Simulation summary

DFT-HSE06 run on Na2LiRhH6 (1 1 0) (space group Fm-3m), 5.1 Å film finished: calculated smallest direct gap = 4.506 eV
DFT-r2SCAN run on A-site-ordered perovskite CaMn3V4O12, substitutional sulfur on the oxygen site, 1 in 24 finished: density of states within about 0.4 eV of the Fermi level = 0.279 states/eV per atom, spin polarisation near the Fermi level = 99.90 %, net spin moment of the cell = 38 μB, largest spin moment on one atom = 3.898 μB
SCAN run on Mg2RuPt9 (space group P4/mmm), neutral platinum monovacancy (site 3 of 4), 24-atom cell, from the pure elements (remark: doubtful: it includes the strain energy of another functional's geometry) finished: formation energy = 1.94 eV
DFT-PBEsol run on Ti2VO6 (space group C222), substitutional palladium on the vanadium site, 1 in 4 finished: density of states within about 0.4 eV of the Fermi level = 0.265 states/eV per atom, spin polarisation near the Fermi level = 25.64 %, net spin moment of the cell = 0.990 μB, largest spin moment on one atom = 0.408 μB
DFT-r2SCAN run on Cu2SiS3 (space group Cm), substitutional selenium on the sulfur site (next to 3 Cu and 1 Si), 1 in 18 finished: lattice constant a = 6.372 Å, lattice constant b = 10.95 Å, lattice constant c = 6.057 Å, mean distance from the doped site to its 4 nearest neighbours = 2.361 Å, change in volume per atom = 0.952 %
DFT-HSE06 run on PdTe2O5 (space group C2/c), neutral oxygen monovacancy (site 1 of 3), 32-atom cell finished: calculated widest gap near the Fermi level = 2.316 eV, calculated gap between filled and empty levels = 2.316 eV
DFT-HSE06 run on Ba2CuO3 (space group Immm), F substituting for O (next to 2 Cu), 1 in 15 finished: density of states within about 0.4 eV of the Fermi level = 0.019 states/eV per atom
DFT-PBEsol run on Pb3Sn2Se2Te3 (space group C2/m), (100) surface, 6.4 Å film finished: surface energy = 0.48 J/m²
DFT-r2SCAN run on Ag3ZnIn3 (0001) (space group P6_3/mmc), 6.7 Å film finished: density of states within about 0.2 eV of the Fermi level = 0.522 states/eV per atom
HSEsol run on LaCo2Zn5, slab model of the (010) surface, about 7 Å thick (on the ordered crystal's own axes), with Ag for the outermost Zn (remark: doubtful) finished: density of states within about 0.2 eV of the Fermi level = 0.424 states/eV per atom
DFT (LDA) run on orthorhombic SrCuO2, substitutional indium on the copper site, 1 in 8 finished: density of states within about 0.4 eV of the Fermi level = 0.224 states/eV per atom
WC run on MgLaNi2As2 (11-20) (space group P-3m1), 8.2 Å film (remark: doubtful: it includes the strain energy of another functional's geometry) finished: surface energy = 1.14 J/m²
optPBE-vdW run on YLuAu6 (space group Pmm2) finished: volume = 20.1 Å³ per atom
DFT-HSE06 run on PtCoO2 delafossite, substitutional phosphorus on the oxygen site, 1 in 14 (remark: doubtful: it includes the strain energy of another functional's geometry) finished: substitution energy = 4.01 eV
DFT-PBEsol run on Sc4AuAg2In (space group R-3m), neutral gold-on-scandium antisite defect (14-fold site), 32-atom cell finished: density of states within about 0.4 eV of the Fermi level = 0.763 states/eV per atom
rVV10 run on NbFeSe2 (space group P2_1/c), substitutional manganese on the iron site, 1 in 8 finished: density of states within about 0.4 eV of the Fermi level = 0.565 states/eV per atom, spin polarisation near the Fermi level = -12.64 %, net spin moment of the cell = 14.04 μB, largest spin moment on one atom = 2.428 μB